Simulation summary

Rb2ZnGeS4 [I-42m] by hybrid DFT (HSE06) => computed direct gap E_g,dir 3.963 eV
γ′-trinickel aluminide [Pm-3m], ε_[001] = +1%, uniaxial by revTPSS => magnetic moment per atom 0.20 μ_B/atom [measured: unstrained Ni3Al (Pm-3m): saturation moment per atom 0.0563 μB (magnetization measurement)]